DFT results

| formula | space group | case | theory | remark | result |
|---|---|---|---|---|---|
| HfZrO4 (hafnium zirconate) | Pc, #7 | lanthanum replacing zirconium neighboring a missing oxygen atom, O site, 1 Hf + 2 Zr neighbours at a mean 2.11 Å, net moment 0 μB at charge +1 and 1 μB at charge 0 | DFT-HSE06 | such values missed their lab check | Franck–Condon shift dFC in charge state +1, from the geometry of charge state 0 1.10 eV; S (q = +1, from the q = 0 geometry) 32; effective vibrational energy ħΩ of the charge +1 state along the +1/0 configuration coordinate 28 meV; Franck–Condon shift dFC in charge state 0, from the geometry of charge state +1 1.13 eV; S (q = 0, from the q = +1 geometry) 31; effective vibrational energy ħΩ of the charge 0 state along the +1/0 configuration coordinate 30 meV |
| hexagonal lanthanum sesquioxide | P-3m1, #164 | carbon replacing oxygen, total magnetic moment 1 μB for q = +3 and 2 μB for q = +2, metastable configuration at q = +2 | DD-r2SCAN | one charge is never the lowest (negative U); such values missed their lab check | Franck–Condon shift dFC in charge state +3, from the geometry of charge state +2 1.19 eV; S (q = +3, from the q = +2 geometry) 51; effective vibrational energy ħΩ of the charge +3 state along the +3/+2 configuration coordinate 19 meV; Franck–Condon shift dFC in charge state +2, from the geometry of charge state +3 1.18 eV; S (q = +2, from the q = +3 geometry) 51; effective vibrational energy ħΩ of the charge +2 state along the +3/+2 configuration coordinate 19 meV |
| zincblende SiGe | - | phosphorus replacing silicon neighboring a missing silicon atom, chemically ordered alloy, total spin moment of 1 μ_B in the -2 charge state and 0 μ_B in the -3 charge state | DD-r2SCAN | the same atoms are lower as another defect; such values missed their lab check | Franck–Condon shift dFC in charge state -2, from the geometry of charge state -3 0.12 eV; S (q = -2, from the q = -3 geometry) 9.3; effective vibrational energy ħΩ of the charge -2 state along the -2/-3 configuration coordinate 13 meV; Franck–Condon shift dFC in charge state -3, from the geometry of charge state -2 0.13 eV; S (q = -3, from the q = -2 geometry) 9.9; effective vibrational energy ħΩ of the charge -3 state along the -2/-3 configuration coordinate 13 meV |
| 3C-carborundum | F-43m, #216 | magnesium replacing silicon, μ_tot(q = 0) = 2 μB, μ_tot(q = -1) = 1 μB | DFT-r2SCAN | such values missed their lab check | Franck–Condon shift dFC in charge state 0, from the geometry of charge state -1 0.19 eV; S (q = 0, from the q = -1 geometry) 2.5; effective vibrational energy ħΩ of the charge 0 state along the 0/-1 configuration coordinate 56 meV; Franck–Condon shift dFC in charge state -1, from the geometry of charge state 0 0.22 eV; S (q = -1, from the q = 0 geometry) 2.9; effective vibrational energy ħΩ of the charge -1 state along the 0/-1 configuration coordinate 63 meV |
| diamond (carbon) | - | boron interstitial defect, total magnetic moment 0 μB for q = -1 and 1 μB for q = -2, metastable configuration at q = -1 | HISS | the same atoms are lower as another defect; a lower electronic state was found; such values missed their lab check | Franck–Condon shift dFC in charge state -1, from the geometry of charge state -2 0.32 eV; S (q = -1, from the q = -2 geometry) 5.4; effective vibrational energy ħΩ of the charge -1 state along the -1/-2 configuration coordinate 59 meV; Franck–Condon shift dFC in charge state -2, from the geometry of charge state -1 0.37 eV; S (q = -2, from the q = -1 geometry) 5.2; effective vibrational energy ħΩ of the charge -2 state along the -1/-2 configuration coordinate 72 meV |
| zinc-blende CdTe | F-43m | Ta on Cd's site, net spin 0 μB at charge +3 and 1 μB at charge +2 | DFT-r2SCAN | such values missed their lab check | Franck–Condon shift dFC in charge state +3, from the geometry of charge state +2 0.22 eV; S (q = +3, from the q = +2 geometry) 18; effective vibrational energy ħΩ of the charge +3 state along the +3/+2 configuration coordinate 12 meV; Franck–Condon shift dFC in charge state +2, from the geometry of charge state +3 0.25 eV; S (q = +2, from the q = +3 geometry) 18; effective vibrational energy ħΩ of the charge +2 state along the +3/+2 configuration coordinate 13 meV |
| β-gallium sesquioxide | - | carbon replacing oxygen neighboring a hydrogen interstitial defect, at the O site with 3 Ga neighbors (average distance 1.91 Å), spin moment 0 μB in the +1 charge state and 1 μB in the 0 charge state, with the +1 charge state in a metastable structure | DFT-HSE06 | a lower electronic state was found; one charge is never the lowest (negative U); from an extrapolated curve; such values missed their lab check | Franck–Condon shift dFC in charge state 0, from the geometry of charge state +1 3.59 eV |
| zincblende gallium monoarsenide | F-43m, #216 | interstitial arsenic, total magnetic moment 1 μB for q = 0 and 0 μB for q = -1, metastable configuration at q = 0 | DFT-HSE06 | such values missed their lab check | Franck–Condon shift dFC in charge state 0, from the geometry of charge state -1 0.30 eV; S (q = 0, from the q = -1 geometry) 36; effective vibrational energy ħΩ of the charge 0 state along the 0/-1 configuration coordinate 8 meV; Franck–Condon shift dFC in charge state -1, from the geometry of charge state 0 0.30 eV; S (q = -1, from the q = 0 geometry) 23; effective vibrational energy ħΩ of the charge -1 state along the 0/-1 configuration coordinate 12 meV |
| beta-trisilicon tetranitride | - | silicon antisite on the nitrogen site neighboring a hydrogen interstitial defect, at the N site with 3 Si neighbors (average distance 1.73 Å), spin moment 0 μB in the +2 charge state and 1 μB in the +1 charge state, with the +1 charge state in a metastable structure | DD-r2SCAN | one charge is never the lowest (negative U); the pair isn't bound at some charges; such values missed their lab check | Franck–Condon shift dFC in charge state +2, from the geometry of charge state +1 1.57 eV; S (q = +2, from the q = +1 geometry) 22; effective vibrational energy ħΩ of the charge +2 state along the +2/+1 configuration coordinate 67 meV; Franck–Condon shift dFC in charge state +1, from the geometry of charge state +2 1.13 eV; S (q = +1, from the q = +2 geometry) 25; effective vibrational energy ħΩ of the charge +1 state along the +2/+1 configuration coordinate 39 meV |
| bixbyite diindium trioxide | Ia-3, #206 | rhenium replacing indium, In site in a shell of 6 O, mean radius 2.19 Å, charge states +4 and +3 with net moments of 0 μB and 1 μB respectively | DFT-HSE06 | such values missed their lab check | Franck–Condon shift dFC in charge state +4, from the geometry of charge state +3 0.79 eV; S (q = +4, from the q = +3 geometry) 17; effective vibrational energy ħΩ of the charge +4 state along the +4/+3 configuration coordinate 40 meV; Franck–Condon shift dFC in charge state +3, from the geometry of charge state +4 0.81 eV; S (q = +3, from the q = +4 geometry) 18; effective vibrational energy ħΩ of the charge +3 state along the +4/+3 configuration coordinate 40 meV |
| wurtzite AlN | P63mc | vacancy of Al next to a vacancy of N, net spin 0 μB at charge +2 and 1 μB at charge +1 | DFT-r2SCAN | the spin is unsure; may be a broken-symmetry spin state; such values missed their lab check | Franck–Condon shift dFC in charge state +2, from the geometry of charge state +1 0.50 eV; S (q = +2, from the q = +1 geometry) 7.7; effective vibrational energy ħΩ of the charge +2 state along the +2/+1 configuration coordinate 51 meV; Franck–Condon shift dFC in charge state +1, from the geometry of charge state +2 0.54 eV; S (q = +1, from the q = +2 geometry) 8.0; effective vibrational energy ħΩ of the charge +1 state along the +2/+1 configuration coordinate 55 meV |
| anatase TiO2 | I41/amd | Cu on Ti's site, net spin 2 μB at charge -1 and 1 μB at charge -2 | DFT-HSE06 | such values missed their lab check | Franck–Condon shift dFC in charge state -1, from the geometry of charge state -2 1.10 eV; S (q = -1, from the q = -2 geometry) 23; effective vibrational energy ħΩ of the charge -1 state along the -1/-2 configuration coordinate 43 meV; Franck–Condon shift dFC in charge state -2, from the geometry of charge state -1 0.95 eV; S (q = -2, from the q = -1 geometry) 23; effective vibrational energy ħΩ of the charge -2 state along the -1/-2 configuration coordinate 34 meV |
| o-hafnium(IV) oxide | Pca21, #29 | tungsten replacing hafnium, μ_tot(q = 0) = 2 μB, μ_tot(q = -1) = 3 μB | DFT-r2SCAN | such values missed their lab check | Franck–Condon shift dFC in charge state 0, from the geometry of charge state -1 1.39 eV; S (q = 0, from the q = -1 geometry) 45; effective vibrational energy ħΩ of the charge 0 state along the 0/-1 configuration coordinate 26 meV; effective vibrational energy ħΩ of the charge -1 state along the 0/-1 configuration coordinate 20 meV; spectral width of the emission at T = 0 K (h⁺ capture, initial q = -1) 0.47 eV |
| alpha-quartz silicon(IV) oxide | - | carbon replacing oxygen neighboring a missing oxygen atom, μ_tot(q = -1) = 1 μB, μ_tot(q = -2) = 0 μB | DFT-HSE06 | such values missed their lab check | Franck–Condon shift dFC in charge state -1, from the geometry of charge state -2 1.56 eV; S (q = -1, from the q = -2 geometry) 30; effective vibrational energy ħΩ of the charge -1 state along the -1/-2 configuration coordinate 46 meV; Franck–Condon shift dFC in charge state -2, from the geometry of charge state -1 1.54 eV; S (q = -2, from the q = -1 geometry) 28; effective vibrational energy ħΩ of the charge -2 state along the -1/-2 configuration coordinate 47 meV |
| cubic yttrium sesquioxide | Ia-3, #206 | hafnium replacing yttrium, at the Y site with 6 O neighbors (average distance 2.28 Å), spin moment 0 μB in the +1 charge state and 1 μB in the 0 charge state, with the +1 charge state in a metastable structure | DD-r2SCAN | from an extrapolated curve; such values missed their lab check | Franck–Condon shift dFC in charge state 0, from the geometry of charge state +1 1.38 eV; S (q = 0, from the q = +1 geometry) 36 |
| zinc-blende GaP | F-43m | P on Ga's site, net spin 0 μB at charge 0 and 1 μB at charge -1 | DFT-HSE06 | such values missed their lab check | Franck–Condon shift dFC in charge state 0, from the geometry of charge state -1 0.31 eV; S (q = 0, from the q = -1 geometry) 12; effective vibrational energy ħΩ of the charge 0 state along the 0/-1 configuration coordinate 25 meV; Franck–Condon shift dFC in charge state -1, from the geometry of charge state 0 0.27 eV; S (q = -1, from the q = 0 geometry) 11; effective vibrational energy ħΩ of the charge -1 state along the 0/-1 configuration coordinate 23 meV |